According to DFT-LDA, InAlN2 [P3m1] (+1.5% biaxial strain in the (0001) plane, other dimensions held) (remark: doubtful) has a ⟨ε_∞⟩ of 6.186.